DFT results

1. isolated neutral K–Ca atom pair, lowest-energy electronic solution found: scalar-relativistic r²SCAN highest occupied orbital eigenvalue εH at 0.2 Å -5.73 eV, highest occupied orbital eigenvalue εH at 0.25 Å -3.81 eV, highest occupied orbital eigenvalue εH at 0.3 Å -3.16 eV, highest occupied orbital eigenvalue εH at 0.35 Å -2.90 eV, highest occupied orbital eigenvalue εH at 0.4 Å -2.78 eV, highest occupied orbital eigenvalue εH at 0.45 Å -3.05 eV
2. Ir(111)-supported Au4 cluster, energetically best mounded or standing shape: r²SCAN+rVV10 shortest Au-Au distance in the cluster 2.68 Å, d_min to surface Ir 2.64 Å, Q_Bader of the cluster -0.21 e, total Hirshfeld spin moment of the cluster 0.0 μB, energy to detach the cluster from the support with its shape held frozen (positive if bound) 8.62 eV
3. indium zinc oxide (amorphous, 1 In per 1 Zn), Zn atom (neighbours O at 1.85, 1.89 and 1.94 Å; nearest metal Zn at 2.93 Å; 2.16 Å from the defect) at an O vacancy (charge +2; the missing O was bonded to 1 In and 3 Zn; nearest metals Zn at 2.0 Å, Zn at 2.2 Å, Zn at 2.5 Å, In at 2.6 Å and Zn at 3.4 Å): r²SCAN ΔSCF (remark: not checked against measurements; a learned potential made the glass; without the cell's charged background, about 0.2 eV higher per unit of positive charge) Zn 2p XPS binding energy shift vs. the mean over Zn atoms in the defect-free film 0.91 eV
4. alpha-quartz GeO2 in P3_121, H interstitial (H_i), charge 0, spin 1/2, about C1 symmetry, nucleus: Ge with 4 O at 1.73 to 1.75 Å, 3.21 Å from the atom with the most spin: DD-PBE0 on HSE06 geometries (remark: this charge is never the stable one; the isotropic part lacks core polarization) ⁷³Ge Fermi contact hyperfine interaction -36.1 MHz, ⁷³Ge dipolar hyperfine constant T (A∥ = a_iso + 2T) -1.08 MHz